DFT results

Calculations on NiFe2O4 (space group P-1) with r2SCAN+U yield a theoretical minimum vertical gap between the valence and conduction bands of 1.61 eV.

Calculations on HgTe (space group P63/mmc) with r2SCAN+D4 yield a formation enthalpy of -0.03 eV/atom. Measurements on HgTe (cubic, F-43m) find a formation enthalpy of -0.167 eV/atom (298 K).

With r2SCAN, we obtain for C15 HoAl2 a formation enthalpy of -0.58 eV/atom.

Calculations on MnAl3O6 (space group #2) with PBE yield a volumetric mass density of 3.78 g/cm³, an energy above the lowest-energy combination of other phases of 55 meV/atom and an E_coh of 5.88 eV/atom.

Calculations on CuSc3SiS7 (space group P63) with an optimally tuned hybrid (PBE-based) yield a tuned fraction of short-range exact exchange of 27.8 % and a quadratic spread of the Wannier function used to tune the functional of 2.55 Å².

Calculations on Y2Rh3Ge (space group P63/mmc) with r2SCAN yield a formation enthalpy of -0.90 eV/atom.

Calculations on AcCl3 (space group #176) with G0W0 with the Bethe-Salpeter equation (from r2SCAN) yield a theoretical optical energy gap from BSE on top of G0W0 of 7.02 eV, a lowest direct excitonic transition energy from G₀W₀ and the Bethe–Salpeter equation of 7.04 eV and a theoretical binding energy of the exciton associated with the optical gap of 0.71 eV.

Calculations on NaZn4As3 (space group R-3m) with r2SCAN+rVV10 yield a shear modulus G of 31 GPa and a Young's modulus of 77 GPa.